Task: estimate the r²SCAN with HSE06 band edges result for a Sm dopant on an Ag site in chalcopyrite silver aluminum sulfide (growth conditions most conducive to defect formation).
Answer: defect formation energy with EF halfway between the VBM and CBM 2.21 eV

Q: What does r²SCAN with HSE06 band edges give for a Cl dopant on an O site in Bi2TeO6 [P2_1/c] (4e site (0.26, 0.78, 0.1), in equilibrium with the decomposition products of the host)?
A: The defect formation energy with EF halfway between the VBM and CBM is 2.37 eV.

Q: What does r²SCAN+rVV10 with HSE06 band edges give for a Sc dopant on a Mg site in Al2MgSe4 [R-3m] (growth conditions most conducive to defect formation) (remark: further charges may be stable)?
A: The defect formation energy with EF halfway between the VBM and CBM is -0.39 eV.

Task: estimate the r²SCAN with HSE06 band edges result for Ca on Rb's site in Rb3PdH5 [P4/mbm] (site 4h at 0.18 0.68 0.5, in equilibrium with the phases into which the crystal would decompose) (remark: further charges may be stable).
Answer: defect formation energy with EF halfway between the VBM and CBM 0.14 eV